compound  space group  functional  result
Mg3Rh4Ge  I4/mmm  r2SCAN  ε″ (interband, 0.5 eV) 23; ε″ (interband, 0.75 eV) 20; ε″ (interband, 1 eV) 18; ε″ (interband, 1.25 eV) 16; ε″ (interband, 1.5 eV) 18; ε″ (interband, 2 eV) 18
barium copper rhodium oxide BaCu3Rh4O12  No. 204  r2SCAN+U  ε″ (interband, 3 eV) 8.4; ε″ (interband, 5 eV) 5.3
lanthanum magnesium platinum germanide LaMg2PtGe  No. 107  r2SCAN  ε″ (interband, 3 eV) 11; ε″ (interband, 5 eV) 7.3
thallium fluoride Tl2F5  No. 15  r2SCAN  ε″ (interband, 0.5 eV) 2.4; ε″ (interband, 0.75 eV) 1.2; ε″ (interband, 1 eV) 0.94; ε″ (interband, 1.25 eV) 0.51; ε″ (interband, 1.5 eV) 0.26; ε″ (interband, 2 eV) 0.08
strontium magnesium nickel germanide SrMgNiGe2  No. 119  r2SCAN  ε″ (interband, 0.5 eV) 38; ε″ (interband, 0.75 eV) 24; ε″ (interband, 1 eV) 13; ε″ (interband, 1.25 eV) 9.0; ε″ (interband, 1.5 eV) 8.6; ε″ (interband, 2 eV) 15
Y-Mg-Rh-Al compound Y3Mg3Rh2Al  No. 189  r2SCAN  ε″ (interband, 3 eV) 11; ε″ (interband, 5 eV) 4.7
calcium chromium carbide CaCrC  No. 129  r2SCAN+rVV10  ε″ (interband, 0.5 eV) 51; ε″ (interband, 0.75 eV) 36; ε″ (interband, 1 eV) 20; ε″ (interband, 1.25 eV) 16; ε″ (interband, 1.5 eV) 13; ε″ (interband, 2 eV) 12
bismuth arsenide BiAs3  No. 25  r2SCAN+rVV10  ε″ (interband, 3 eV) 20; ε″ (interband, 5 eV) 7.5
B2 AgF  -  r2SCAN  ε″ (interband, 3 eV) 2.0; ε″ (interband, 5 eV) 1.8
Zn-Sn compound Zn3Sn  No. 2  r2SCAN  ε″ (interband, 0.5 eV) 117; ε″ (interband, 0.75 eV) 89; ε″ (interband, 1 eV) 74; ε″ (interband, 1.25 eV) 60; ε″ (interband, 1.5 eV) 51; ε″ (interband, 2 eV) 34
barium nickel copper silicide BaNiCuSi  No. 187  r2SCAN  ε″ (interband, 3 eV) 5.5; ε″ (interband, 5 eV) 4.8
calcium zirconium platinum germanide Ca2ZrPt4Ge3  No. 115  r2SCAN  ε″ (interband, 3 eV) 9.6; ε″ (interband, 5 eV) 8.4
SmPd2Si  Pnma  r2SCAN  ε″ (interband, 0.5 eV) 50; ε″ (interband, 0.75 eV) 36; ε″ (interband, 1 eV) 30; ε″ (interband, 1.25 eV) 27; ε″ (interband, 1.5 eV) 26; ε″ (interband, 2 eV) 21
Ca2InGa  P4/mmm  r2SCAN  ε″ (interband, 0.5 eV) 6.5; ε″ (interband, 0.75 eV) 7.4; ε″ (interband, 1 eV) 12; ε″ (interband, 1.25 eV) 18; ε″ (interband, 1.5 eV) 20; ε″ (interband, 2 eV) 9.4
calcium nickel aluminum silicide Ca2Ni6AlSi  No. 148  r2SCAN  ε″ (interband, 3 eV) 10; ε″ (interband, 5 eV) 5.8
La-Cu-Al compound La2Cu5Al5  No. 47  r2SCAN  ε″ (interband, 0.5 eV) 33; ε″ (interband, 0.75 eV) 20; ε″ (interband, 1 eV) 19; ε″ (interband, 1.25 eV) 23; ε″ (interband, 1.5 eV) 28; ε″ (interband, 2 eV) 23
CuAuSbTe  No. 166  r2SCAN  ε″ (interband, 3 eV) 4.2; ε″ (interband, 5 eV) 7.2
Mg4Pd2Zn3  P-3m1  r2SCAN  ε″ (interband, 0.5 eV) 80; ε″ (interband, 0.75 eV) 31; ε″ (interband, 1 eV) 16; ε″ (interband, 1.25 eV) 12; ε″ (interband, 1.5 eV) 9.1; ε″ (interband, 2 eV) 24
calcium titanium iridium germanide Ca2TiIr4Ge3  No. 115  r2SCAN  ε″ (interband, 0.5 eV) 39; ε″ (interband, 0.75 eV) 26; ε″ (interband, 1 eV) 21; ε″ (interband, 1.25 eV) 19; ε″ (interband, 1.5 eV) 27; ε″ (interband, 2 eV) 17
Ag-Au-In compound Ag4AuIn  No. 12  r2SCAN  ε″ (interband, 0.5 eV) 63; ε″ (interband, 0.75 eV) 33; ε″ (interband, 1 eV) 16; ε″ (interband, 1.25 eV) 10; ε″ (interband, 1.5 eV) 7.5; ε″ (interband, 2 eV) 5.1
FeCoIr2  P4/mmm  r2SCAN  ε″ (interband, 3 eV) 17; ε″ (interband, 5 eV) 7.9
BaRh6Bi4  P-6m2  r2SCAN  ε″ (interband, 3 eV) 12; ε″ (interband, 5 eV) 7.4
Ca2Zn4Ge3Si  No. 115  r2SCAN  ε″ (interband, 3 eV) 24; ε″ (interband, 5 eV) 6.9
Sc-Ir-In compound Sc3Ir2In3  No. 189  r2SCAN  ε″ (interband, 0.5 eV) 68; ε″ (interband, 0.75 eV) 62; ε″ (interband, 1 eV) 44; ε″ (interband, 1.25 eV) 29; ε″ (interband, 1.5 eV) 20; ε″ (interband, 2 eV) 20
Sr-Mg-Pt-Sn compound Sr2MgPt3Sn4  No. 115  r2SCAN  ε″ (interband, 3 eV) 8.2; ε″ (interband, 5 eV) 6.4
La-Rh-Ag compound La4Rh2Ag5  No. 10  r2SCAN  ε″ (interband, 3 eV) 10; ε″ (interband, 5 eV) 5.8
Hf2Ni2Bi  P4/mbm  r2SCAN  ε″ (interband, 0.5 eV) 27; ε″ (interband, 0.75 eV) 42; ε″ (interband, 1 eV) 45; ε″ (interband, 1.25 eV) 42; ε″ (interband, 1.5 eV) 26; ε″ (interband, 2 eV) 23
vanadium nickel boride VNiB2  No. 62  r2SCAN  ε″ (interband, 3 eV) 16; ε″ (interband, 5 eV) 9.8
Ba-Mg-Ir compound BaMgIr  No. 129  r2SCAN  ε″ (interband, 3 eV) 12; ε″ (interband, 5 eV) 3.2
Ca-Pd-Al compound CaPdAl2  No. 63  r2SCAN  ε″ (interband, 3 eV) 11; ε″ (interband, 5 eV) 4.0
NiPtSb  P21/m  r2SCAN  ε″ (interband, 3 eV) 14; ε″ (interband, 5 eV) 9.6
Na-Hg compound NaHg5  No. 65  r2SCAN  ε″ (interband, 3 eV) 13; ε″ (interband, 5 eV) 1.8